First-principles data

formula & symmetry & theory & result \\
\hline
tetragonal Br$_5$Hg$_2$I$_4$Tl$_5$ & #140 & r2SCAN+rVV10 & in-plane (ab) electron effective mass 1.1 m₀; electron effective mass along c 1.7 m₀ \\
monoclinic CCl$_{18}$Rb$_4$Zr$_6$ & #12 & r2SCAN+rVV10 & m$_n$* at 16° to the bc-plane normal 8.1 m₀; electron mass parallel to the b-axis 16 m₀; electron mass 16° off the c-axis 33 m₀ \\
3R-NbS2 & R3m & r2SCAN+rVV10 & in-plane (ab) electron effective mass 1.7 m₀; electron effective mass along c 9.0 m₀ \\
rhombohedral rubidium beryllium molybdenum fluoride (RbBe$_2$MoF$_8$) & #148 & r2SCAN+U & in-plane (ab) electron effective mass 30 m₀ \\
monoclinic zinc rhodium fluoride (Zn$_2$RhF$_8$) & #12 & r²SCAN & m$_e$* at 4° from [10$\bar{1}$] 18 m₀; electron m* at 28° relative to the a–b plane normal 23 m₀; electron mass parallel to the b-axis 29 m₀ \\
AgCoF4 & P-1 & r2SCAN+U & m$_e$* at 4° from b 26 m₀ \\
monoclinic thallium yttrium chromium sulfide (Tl$_3$Y$_2$CrS$_6$) & #12 & r²SCAN & electron effective mass along c 2.0 m₀; electron mass parallel to the b-axis 2.2 m₀; effective mass of electrons normal to the (100) plane 2.8 m₀ \\
Cu3Ga2(SeO3)6 & P21/c & r²SCAN & electron effective mass along c 39 m₀ \\
InCrSe3 & P21/m & r2SCAN+rVV10 & electron effective mass along [101] 0.50 m₀; electron mass parallel to the b-axis 0.53 m₀; m$_e$* at 19° from [10$\bar{1}$] 5.4 m₀ \\
RuBr4 & Cmmm & r2SCAN+rVV10 & effective electron mass in the a direction 2.9 m₀; electron effective mass along c 8.8 m₀; electron mass parallel to the b-axis 15 m₀ \\
triclinic lanthanum nickel cobalt oxide (La$_4$NiCo$_3$O$_{12}$) & #2 & r2SCAN+U & electron mass 17° off the c-axis 1.3 m₀; m$_e$* at 26° from [110] 1.4 m₀; m$_e$* at 21° from [1$\bar{1}$0] 3.5 m₀ \\
monoclinic nickel vanadium oxide (NiV$_2$O$_6$) & #15 & r2SCAN+U & electron mass 9° off the c-axis 4.1 m₀; m$_n$* at 9° to the bc-plane normal 11 m₀; electron mass parallel to the b-axis 12 m₀ \\
Hg2ReO5(OH) & Cm & r2SCAN+rVV10 & electron mass parallel to the b-axis 0.56 m₀; electron mass 5° off the c-axis 0.67 m₀; m$_n$* at 5° to the bc-plane normal 0.84 m₀ \\
monoclinic Ca$_2$IN$_2$ & #15 & r²SCAN & electron mass parallel to the b-axis 0.56 m₀; electron mass 13° off the c-axis 1.7 m₀; m$_n$* at 13° to the bc-plane normal 12 m₀ \\
CaPtH6 & R-3m & r²SCAN & in-plane (ab) electron effective mass 0.44 m₀; electron effective mass along c 0.48 m₀ \\
SnNb2O6 & R3 & r²SCAN & in-plane (ab) electron effective mass 16 m₀ \\
triclinic C$_{22}$H$_{36}$N$_2$O$_8$S$_2$ & #2 & r2SCAN+rVV10 & electron effective mass along a direction 3° from [100] 2.0 m₀; electron effective mass m* along a direction tilted 6° from the reciprocal axis b* 9.8 m₀ \\
MgGaRhO4 & P4122 & r²SCAN & in-plane (ab) electron effective mass 0.79 m₀; electron effective mass along c 19 m₀ \\
monoclinic Cu$_3$O$_{16}$P$_4$Sr$_3$ & #14 & r²SCAN & electron mass parallel to the b-axis 8.9 m₀ \\
tetragonal barium platinum selenide (Ba$_2$PtSe) & #123 & r2SCAN+rVV10 & in-plane (ab) electron effective mass 0.23 m₀; electron effective mass along c 5.5 m₀ \\
triclinic C$_{15}$H$_{13}$FO$_2$ & #2 & r2SCAN+rVV10 & electron effective mass along a direction 2° from [100] 8.9 m₀; m$_e$* at 21° from b 22 m₀ \\
triclinic Cl$_8$Ge$_2$InNa & #2 & r2SCAN+rVV10 & m$_e$* at 13° from [110] 1.1 m₀; m$_e$* at 5° from [1$\bar{1}$0] 4.1 m₀; electron m* at 2° relative to the a–b plane normal 12 m₀ \\
monoclinic Ag$_2$CdSSe$_3$Si & #8 & r2SCAN+rVV10 & electron mass parallel to the b-axis 0.14 m₀; m$_n$* at 15° to the bc-plane normal 0.15 m₀; electron mass 15° off the c-axis 0.19 m₀ \\
KBiZn2Cl8 & R-3 & r2SCAN+rVV10 & in-plane (ab) electron effective mass 0.81 m₀; electron effective mass along c 3.7 m₀ \\
monoclinic DyKSe$_4$Si & #4 & r2SCAN+rVV10 & electron mass parallel to the b-axis 0.61 m₀; electron effective mass along a direction 3° from [100] 0.91 m₀; electron m* at 3° relative to the a–b plane normal 17 m₀ \\
delafossite AgCoO$_2$ & #166 & r2SCAN+U & in-plane (ab) electron effective mass 0.72 m₀; electron effective mass along c 0.64 m₀ \\
rhombohedral strontium magnesium platinum oxide (Sr$_3$MgPtO$_6$) & #167 & r²SCAN & in-plane (ab) electron effective mass 8.9 m₀; electron effective mass along c 6.7 m₀ \\
CsK4Cl5 & Immm & r2SCAN+rVV10 & effective electron mass in the a direction 0.43 m₀; electron mass parallel to the b-axis 0.45 m₀; electron effective mass along c 0.47 m₀ \\
rhombohedral sodium bismuth gallium bromide (Na$_2$BiGaBr$_6$) & #146 & r2SCAN+rVV10 & in-plane (ab) electron effective mass 1.1 m₀; electron effective mass along c 0.90 m₀ \\
hexagonal rubidium zinc phosphide (RbZnP) & #187 & r2SCAN+rVV10 & in-plane (ab) electron effective mass 0.20 m₀; electron effective mass along c 0.26 m₀ \\
La2CuIrO6 & C2/m & r²SCAN & electron mass parallel to the b-axis 1.1 m₀; electron effective mass along c 9.0 m₀ \\
monoclinic cesium sodium silver arsenide (CsNaAgAs) & #11 & r2SCAN+rVV10 & electron mass parallel to the b-axis 0.14 m₀; m$_e$* at 12° from [10$\bar{1}$] 0.67 m₀; m$_e$* at 14° from [101] 0.83 m₀ \\